First-principles data

Formula	Space group	Method	Result
InAgRb	P2_1/m, #11	r2SCAN	shear modulus 7 GPa; Young's modulus of elasticity 19 GPa
K2PdF4	C2/m	HSE06	computed lowest direct bandgap 4.46 eV; computed E_gap with SO coupling 4.29 eV
CoMgGe2O6	C2/c, #15	r2SCAN+U	shear modulus 66 GPa; Young's modulus of elasticity 170 GPa
Ba4MnRe2O12	R-3m	r2SCAN	net spin moment 0.00 μB per atom